DFT results

PtIrFe6Ti8 [I4/mmm, no. 139], (110) in-plane biaxial strain of -1% by HSE06 hybrid DFT → density of states within about 0.4 eV of the Fermi level 0.380 states/eV per atom, energy relative to the unstrained cell 3.698 meV/atom, mean in-plane stress, positive in tension -4.331 GPa
dinickel trisulfide (Ni2S3) [R-3, no. 148] by DFT-LDA → density of states within about 0.2 eV of the Fermi level 0.642 states/eV per atom
SnGa7Ba2 [P-4m2, no. 115] by r2SCAN meta-GGA → lattice constant a 4.679 Å, lattice constant c 10.77 Å, density 6.207 g/cm³, mean distance to the nearest neighbour 2.825 Å
MoIr3 [P63/mmc], -1.5% uniaxial strain along [1-100] by DFT (PBEsol) → density of states within about 0.2 eV of the Fermi level 0.579 states/eV per atom, energy relative to the unstrained cell 5.857 meV/atom, uniaxial stress, positive in tension -8.842 GPa
lanthanum orthochromite (LaCrO3) [Imma, no. 74] by vdW-DF-C09 → largest spin moment on one atom 2.435 μB [experiment: LaCrO3 (perovskite, Pnma): ordered moment = 2.8 μB (for Cr)]
La2Cr2CSi2 [I4/mmm], at 2 GPa by DFT-LDA → volume 17 Å³ per atom
MnRe2O8 [P-3m1], +1.5% biaxial strain in the (0001) plane, other dimensions held by r2SCAN+rVV10 (remark: not the ground state) → largest spin moment on one atom 4.319 μB, energy relative to the unstrained cell 2.319 meV/atom, mean in-plane stress, positive in tension 1.514 GPa
C2H7N3S2 [P-1] by HSE06+D3(BJ) (remark: doubtful) → hole mass (harmonic mean over directions) 4.346 m_e